Calculated properties

CdSnAsP in I212121 / PBE+D3 / calculated bandgap energy: 0.00 eV
ordered Sc0.5In0.5N(001) slab in I41/amd, 9.1 Å thick / DFT (LDA) / electron affinity: 3.88 eV